Calculated properties

1. pyrochlore neodymium zirconate: r2SCAN+D4 cell parameter a 10.689 Å [observed: a = 10.623 Å (pyrochlore, powder XRD)]
2. wolframite-type indium tantalate: B3LYP calculated E_gap 5.45 eV